When a V_O–N pair near the orthorhombic HfO2(100)/amorphous SiO2 heterointerface (within orthorhombic-phase HfO2 at a distance of 0.7 Å from interface 1) is calculated with HISS (remark: one site in one model; a lower state of another sort isn't counted; not checked against measurements), the ΔEr of passivation by N2 gas (ΔEr < 0 exothermic), EF = midgap of orthorhombic HfO2 is 2.34 eV and the passivation reaction energy (negative if exothermic) from NH3, releasing 3/2 H2 (Fermi level at mid-gap of orthorhombic HfO2) is 3.57 eV.